DFT results

At the r2SCAN+rVV10 level, a shorted capacitor of tetragonal (P4mm) PbTiO3 (001) between Pt(001) electrodes (17 cation planes thick, ending in TiO2, fcc Pt strained to fit the film, abrupt single-domain model, with Hf in place of all the outermost cations at its top interface, polarized away from the top interface, at the interface that the polarization points toward) (remark: not checked against measurements) shows a Ti(film)–Pt(electrode) contacts per unit interface area of 26.6 per nm², a minimum distance between Ti in the film and Pt in the electrode of 2.83 Å and an interatomic distance averaged over Ti(film)···Pt(electrode) contacts of 2.83 Å.